According to LAK on r²SCAN geometries, an In atom (bonded to 6 O; 3.51 Å from the defect) at an O vacancy (charge +2; the missing O was bonded to 2 In and 1 Ga; nearest metals Ga at 2.1 Å, In at 2.2 Å, In at 2.3 Å, In at 3.1 Å and Zn at 3.4 Å) in amorphous In-Ga-Zn oxide (In:Ga:Zn = 3:1:1) (remark: such values missed their lab check, which had only other elements; a learned potential made the glass) has a quadrupole coupling C_Q of ¹¹⁵In of -290 MHz.
At the LAK on r²SCAN geometries level, an In atom (bonded to 6 O; 3.38 Å from the defect) at an O vacancy with one H 3.2 Å away (charge -1; as H on metal; the missing O was bonded to 4 In; the metals nearest to the vacant site are In at 1.8 Å, In at 1.8 Å, In at 2.4 Å, In at 3.8 Å and In at 3.8 Å) in a-In-Ga-O (cation ratio In:Ga = 3:1) (remark: such values missed their lab check, which had only other elements; a learned potential made the glass; metals trap two of the electrons, and in HSE06 such forms are almost never as stable as charge +1) shows a quadrupole coupling C_Q of ¹¹⁵In of -251 MHz.
According to LAK on r²SCAN geometries, an In atom (bonded to 5 O; to 6 O without the defect; 2.46 Å from the defect) at an O vacancy holding one H (charge +1; as H on metal; the missing O was bonded to 2 In, 1 Ga and 1 Zn; nearest metals Ga at 1.8 Å, Zn at 2.1 Å, In at 2.2 Å, In at 2.5 Å and In at 3.4 Å) in amorphous InGaZnO_x (In/Ga/Zn molar ratio 3/2/1) (remark: such values missed their lab check, which had only other elements; a learned potential made the glass) has a quadrupole coupling C_Q of ¹¹⁵In of -222 MHz.
At the LAK on r²SCAN geometries level, an In atom (neighbours O at 2.04, 2.11, 2.16, 2.16, 2.25 and 2.36 Å; nearest metal In at 3.29 Å; 2.29 Å from the defect) at interstitial H (charge +1; as a hydroxyl; nearest metals In at 2.3 Å, In at 2.5 Å, In at 2.8 Å, In at 2.8 Å and In at 2.8 Å) in amorphous In-Ga oxide (In:Ga = 2:1) (remark: such values missed their lab check, which had only other elements; a learned potential made the glass; the sign means little, as η is near 1) shows a quadrupole coupling C_Q of ¹¹⁵In of 292 MHz and a field-gradient asymmetry η of 0.90.
At the LAK on r²SCAN geometries level, an In atom (bonded to 5 O; to 6 O without the defect; 3.78 Å from the defect) at an O vacancy holding one H (charge +1; as H on metal; the missing O was bonded to 3 In and 1 Zn; nearest metals In at 2.1 Å, Zn at 2.4 Å, In at 2.6 Å, In at 2.7 Å and In at 3.0 Å) in amorphous In-Zn oxide (In:Zn = 2:1) (remark: such values missed their lab check, which had only other elements; a learned potential made the glass; includes a lasting rearrangement of the glass) shows a quadrupole coupling C_Q of ¹¹⁵In of 265 MHz.
At the HSE06 on r²SCAN geometries level, an In atom (bonded to 5 O; 2.94 Å from the defect) at an O vacancy holding two H (charge 0; as two H on metals; the missing O was bonded to 4 In; nearest metals In at 2.1 Å, In at 2.2 Å, In at 2.4 Å, In at 2.9 Å and In at 3.9 Å) in In₂O₃ in the amorphous phase (remark: such values missed their lab check, which had only other elements; a learned potential made the glass) shows a quadrupole coupling C_Q of ¹¹⁵In of 271 MHz.
According to r²SCAN, an In atom (bonded to 6 O at 2.12 to 2.23 Å) in a-In-Zn-O (cation ratio In:Zn = 5:1) (no defects, quench #7) (remark: such values missed their lab check, which had only other elements; a learned potential made the glass) has a quadrupole coupling C_Q of ¹¹⁵In of 157 MHz and a field-gradient asymmetry η of 0.83.